bare Cu(111), reaction [C5HF6O2]* + HfCp(NMe2)3 → NMe2* + [C5HF6O2]Hf(C5H5)(NMe2)2* (HfCp(NMe2)3 = (cyclopentadienyl)tris(dimethylamido)hafnium) at a full inhibitor layer of hexafluoroacetylacetone (enol) (bound by Hhfac → C5HO2F6* + ½ H2; 2.7 per nm²), 1.48 nm² cell, gas at 10 Pa / transition-state theory on r2SCAN+rVV10 (remark: not checked against measurements; from a constrained structure, not a true saddle; with estimated vibrations) / log10 of the prefactor of the reaction from the adsorbed state in s⁻¹ (250 °C) 12.7 / log10 of the rate constant of the reaction from the adsorbed state in s⁻¹ (250 °C) -8.4
native oxide of molybdenum, modeled as amorphous MoO3 with 4.1 OH per nm², reaction [C6H6N]* + MoCl5 → Cl* + [C6H6N]MoCl4 at a full inhibitor layer of aniline (bound by aniline + OH* → C6H6N* + H2O; 2.7 per nm²), 1.46 nm² cell, gas at 10 Pa / transition-state theory on r2SCAN+rVV10 (remark: not checked against measurements; from a constrained structure, not a true saddle; one patch of a glass that a learned potential made; with estimated vibrations) / log10 of the prefactor of the reaction from the adsorbed state in s⁻¹ (400 °C) 13.2 / log10 of the rate constant of the reaction from the adsorbed state in s⁻¹ (400 °C) 2.1
bare Mo(110), reaction MoCp2H2 → MoH(C5H5)2* + H* (MoCp2H2 = bis(cyclopentadienyl)dihydridomolybdenum) at a full inhibitor layer of bis(dimethylamino)dimethylsilane (bound by SiMe2(NMe2)2 → SiC6H17N2* + ½ H2; 2.0 per nm²), 1.54 nm² cell, gas at 10 Pa / transition-state theory on r2SCAN+rVV10 (remark: not checked against measurements; from a constrained structure, not a true saddle; the inhibitors move aside, over an unknown barrier; the top may be a constrained point on the way into the layer; with estimated vibrations) / log10 of the prefactor of the reaction from the adsorbed state in s⁻¹ (250 °C) 12.1 / log10 of the rate constant of the reaction from the adsorbed state in s⁻¹ (250 °C) -2.2
NH2/NH-terminated amorphous Si3N4 (4.3 NH2/nm², 4.3 NH/nm²), reaction [C5H7O2]* + Hf(OiPr)4 → OiPr* + [C5H7O2]Hf(OiPr)3 (Hf(OiPr)4 = tetraisopropoxohafnium) at a full inhibitor layer of acetylacetone (enol) (bound by Hacac + NH2* → C5H7O2* + NH3; 3.4 per nm²), 1.16 nm² cell, gas at 10 Pa / transition-state theory on r2SCAN+rVV10 (remark: not checked against measurements; crowded by its periodic images; from a constrained structure, not a true saddle; its edge-sharing tetrahedra may be unusually reactive; one patch of a glass that a learned potential made; the slab has a lower form; with estimated vibrations) / log10 of the prefactor of the reaction from the adsorbed state in s⁻¹ (250 °C) 13.1 / log10 of the rate constant of the reaction from the adsorbed state in s⁻¹ (250 °C) -41.0
clean Ru(0001) surface, reaction [C5H14NSi]* + Ta(NMe2)5 → NMe2* + [C5H14NSi]Ta(NMe2)4* (Ta(NMe2)5 = pentakis(dimethylamido)tantalum) at a full inhibitor layer of (dimethylamino)trimethylsilane (bound by SiMe3(NMe2) → SiC5H14N* + ½ H2; 1.9 per nm²), less one molecule per cell,, 1.57 nm² cell, gas at 10 Pa / transition-state theory on r2SCAN+rVV10 (remark: not checked against measurements; from a constrained structure, not a true saddle; with estimated vibrations) / log10 of the prefactor of the reaction from the adsorbed state in s⁻¹ (250 °C) 9.0 / log10 of the rate constant of the reaction from the adsorbed state in s⁻¹ (250 °C) -22.6
clean (100) surface of TiN, reaction Ru(dmbd)(CO)3 → Ru(CO)3* + dmbd* (Ru(dmbd)(CO)3 = tricarbonyl(2,3-dimethylbutadiene)ruthenium) at a full inhibitor layer of butanal (bound by butanal → C4H7O* + ½ H2; 5.6 per nm²), less one molecule per cell,, 1.78 nm² cell, gas at 10 Pa / transition-state theory on r2SCAN+rVV10 (remark: not checked against measurements; from a constrained structure, not a true saddle; its electronic state is in doubt; the inhibitors move aside, over an unknown barrier; with estimated vibrations) / log10 of the prefactor of the reaction from the adsorbed state in s⁻¹ (250 °C) 11.1 / log10 of the rate constant of the reaction from the adsorbed state in s⁻¹ (250 °C) -28.6
clean W(110) surface, reaction [C2H5S]* + HfCl4 → Cl* + [C2H5S]HfCl3 at a full inhibitor layer of ethanethiol (bound by EtSH → C2H5S* + ½ H2; 6.1 per nm²), 1.48 nm² cell, gas at 10 Pa / transition-state theory on r2SCAN+rVV10 (remark: not checked against measurements; from a constrained structure, not a true saddle; the top may be a constrained point on the way into the layer; with estimated vibrations) / log10 of the prefactor of the reaction from the adsorbed state in s⁻¹ (250 °C) 11.3 / log10 of the rate constant of the reaction from the adsorbed state in s⁻¹ (250 °C) -4.8
amorphous HfO2 with 6.7 OH per nm², reaction [C6H6N]* + Hf(OtBu)4 → OtBu* + [C6H6N]Hf(OtBu)3 (Hf(OtBu)4 = tetrakis(tert-butoxo)hafnium) at a full inhibitor layer of aniline (bound by aniline + OH* → C6H6N* + H2O; 4.2 per nm²), less one molecule per cell,, 1.19 nm² cell, gas at 10 Pa / transition-state theory on r2SCAN+rVV10 (remark: not checked against measurements; an unconfirmed saddle; crowded by its periodic images; one patch of a glass that a learned potential made; with estimated vibrations) / log10 of the prefactor of the reaction from the adsorbed state in s⁻¹ (250 °C) 10.9 / log10 of the rate constant of the reaction from the adsorbed state in s⁻¹ (250 °C) -6.3